First-principles data

Sn in place of Zn at the 180° domain wall on (21-30) in wurtzite ZnO, an IDB* with a kink every 2½ cells, whose step moves those kinks, charge +2, one defect per 89 Å² of wall | PBEsol on r2SCAN+rVV10 geometries (remark: not checked against measurements) | domain-wall propagation barrier in the absence of the defect, at equal wall area: 0.482 eV
Ta in place of Hf paired with N in place of O at the 180° domain wall on (100) in polar orthorhombic (Pca21) HfO₂, tetragonal order reversed, polar layers in registry, q = 0 e, defect sites (0, 0, 0) and (0.25, -0.25, 0.25) referred to the non-polar parent cell, O site with CN = 3, 1 defect / 51 Å² of wall, O-through-cation-plane wall motion | r2SCAN on r2SCAN+rVV10 geometries (remark: not checked against measurements) | domain-wall propagation barrier in the absence of the defect, at equal wall area: 0.090 eV
N in place of O at the head-to-tail 90° domain wall on (101) in tetragonal PbTiO3, charge -1, defect at (0.5, 0.5, 0) of the non-polar parent's cell, one defect per 89 Å² of wall | r2SCAN on r2SCAN+rVV10 geometries (remark: not checked against measurements; a lower bound) | domain-wall propagation barrier in the absence of the defect, at equal wall area: 0.047 eV
substitutional Si_Hf defect at the (010) 180° domain wall of Pca2_1 Hf₀.₅Zr₀.₅O₂, tetragonal-preserving, in-register wall, planar cation ordering alternating along c, -1% biaxial strain normal to the polar direction, q=0, defect at (0, 0, 0) in non-polar parent coordinates, wall area per defect 53 Å², wall migration with each O confined to its cation tetrahedron | PBEsol on r2SCAN+rVV10 geometries (remark: not checked against measurements) | domain-wall propagation barrier in the absence of the defect, at equal wall area: 0.080 eV